DFT-PBE gives ZrN in P6₃/mmc, #194 a DOS within ~0.2 eV of E_F of 0.367 states/eV per atom.
DFT (LDA) predicts that the (010) surface of Ti9Se2 in Pbam (7.7 Å film) has a DOS within ~0.2 eV of E_F of 1.508 states/eV per atom.
DFT (LDA) predicts that a (100) slab of ordered Zr₀.₅Ti₀.₅Si in P2₁/m, #11 (15.4 Å film) has a DOS within ~0.2 eV of E_F of 0.521 states/eV per atom.
DFT-PBEsol gives a (110) slab of half-Heusler NiMnSb (4.2 Å film) a DOS within ~0.2 eV of E_F of 0.679 states/eV per atom and a maximum local spin moment of 4.058 μB.